Calculated properties

Crystal; Case; Method; Remark; Number of ruptured slab bonds left unhealed between the remaining atoms after relaxation; Number of bonds newly made in the slab between the atoms left, after relaxation
Si(100)-2×1 fully covered by Br-Si-Si-Br dimers; one impact of a neutral 25 eV Ne atom, θ = 0°, impact point 0.1 Å from the uppermost Si atom, impact parameter 0.77 Å to an Br at +2.1 Å and 0.10 Å to an Si at 0 Å relative to the top, Ts = 0 K; r2SCAN molecular dynamics; "not checked against measurements; one trajectory, not a mean"; 2; 2